Simulation summary

| Compound | Space group | Theory | Remark | Result | lab value |
|---|---|---|---|---|---|
| ThSbSe | P4/nmm, tetragonal | r2SCAN+rVV10 | - | E_f -1.5 eV/atom | - |
| ytterbium oxychloride (YbOCl) | Pmmn, orthorhombic | r2SCAN+rVV10 | - | volume per atom 21 Å³ per atom | - |
| InNiCsF₆ | Imma, orthorhombic | r2SCAN+U | - | volume per atom 17 Å³ per atom | - |
| Co₂Fe₂MgY | Imm2, orthorhombic | DFT (r2SCAN) | - | volume per atom 15 Å³ per atom | - |
| LiMn2Sb2 | P-3m1 | DFT (r2SCAN) | - | E_f -0.3 eV/atom | - |
| HgHf₃ | R3m, rhombohedral | DFT (r2SCAN) | - | theoretical density 13.86 g cm⁻³; E_hull (compound itself excluded from the hull) 74 meV per atom; cohesion energy 4.94 eV/atom; N(EF) 0.57 per eV per atom | - |
| Cr₃Fe₂MgO₈ | R3̄m, rhombohedral | PBE+U | - | computed Eg^dir 1.00 eV | - |
| PtRh₅B₂ | Pmn2₁, orthorhombic | DFT (r2SCAN) | - | volume per atom 12 Å³ per atom | - |
| BiBaO₂Cl | P4̄m2, tetragonal | r2SCAN+rVV10 | - | magnetic moment per atom 0.0 μ_B/atom | - |
| KDyC₂O₆ | C2/c, monoclinic | PBE0 | 4f levels left out | computed E_gap 7.0 eV | - |
| BiKCs₂Br₆ | C2/m, monoclinic | r2SCAN+rVV10 | - | magnetic moment per atom 0.0 μ_B/atom | - |
| PtAcGe | P6̄m2, hexagonal | DFT (r2SCAN) | - | magnetic moment per atom 0.0 μ_B/atom | - |
| Ir₂SmP₂ | P3₁21, trigonal | DFT (r2SCAN) | - | E_f -1.1 eV/atom | - |
| Ga₃Ni₃Ge₄ | I4mm, tetragonal | DFT (r2SCAN) | - | theoretical density 7.52 g cm⁻³; E_hull (compound itself excluded from the hull) 167 meV per atom; cohesion energy 3.90 eV/atom; N(EF) 0.42 per eV per atom | - |
| U2Ta3Si4 | P21/c | DFT (PBE) | - | magnetic moment per atom 0.5 μ_B/atom | - |
| ThMgF₆ | R3̄, rhombohedral | DFT (r2SCAN) | - | volume per atom 16 Å³ per atom | - |
| wulfenite (lead(II) molybdate) | I4₁/a, tetragonal | r2SCAN+rVV10 | - | theoretical density 6.92 g cm⁻³; E_hull (compound itself excluded from the hull) -95 meV per atom; cohesion energy 5.42 eV/atom | density 6.92 g/cm³ (293 K) |
| UYO₄ | R3̄m, rhombohedral | DFT (PBE) | - | maximum local moment m_max 0.87 μB; saturation magnetization 0.15 T; magnitude of the spin polarisation of the Fermi-level density of states 100 %; ferromagnetic stabilization energy relative to the lowest competing magnetic order 0.0 meV per magnetic atom | - |
| MnVMgH₆ | F4̄3m, cubic | DFT (r2SCAN) | - | theoretical density 3.67 g cm⁻³; cohesion energy 2.76 eV/atom | - |
| t-sodium thioantimonate | - | r2SCAN+rVV10 | - | theoretical density 2.92 g cm⁻³; E_hull (compound itself excluded from the hull) -20 meV per atom; cohesion energy 3.26 eV/atom | - |
| PtNi₃Rb₄F₁₂ | P4/mmm, tetragonal | r2SCAN+U | - | theoretical density 5.44 g cm⁻³; E_hull (compound itself excluded from the hull) 99 meV per atom | - |
| Cs4CaMg3F12 | R-3m | DFT (r2SCAN) | - | magnetic moment per atom 0.0 μ_B/atom | - |
| Ir3BeB2 | P63/mmc | DFT (r2SCAN) | - | volume per atom 11 Å³ per atom | - |
| HgCa₂TeO₆ | P1̄, triclinic | DFT (r2SCAN) | - | theoretical density 6.15 g cm⁻³; E_hull (compound itself excluded from the hull) 25 meV per atom; cohesion energy 4.35 eV/atom | - |